DFT results

According to DFT-HSE06, C10H7NS (P-1, No. 2) has a calculated lowest direct bandgap of 4.10 eV and a bandgap calculated with spin–orbit coupling (SOC) of 4.04 eV.
At the r2SCAN+rVV10 level, KNaOsBr6 (P-31c, No. 163) shows an effective hole mass parallel to the ab plane of 12 m₀ and a hole mass parallel to the c-axis of 9.4 m₀.
According to DFT-r2SCAN, CaPt3As (I4mm, No. 107) has a real part of the dielectric function at 633 nm of -1.2 and an imaginary part of the dielectric constant at a wavelength of 633 nm of 19.
According to r2SCAN + spin-orbit coupling, KBiBeF6 (P21/m, No. 11) has a valence-band spin splitting of 0.00 meV, a k-linear spin-splitting coefficient of the valence band of 0.00 eV Å, a CB spin splitting of 0.00 meV and a SOC-induced spin-splitting parameter α (conduction band) of 0.00 eV Å.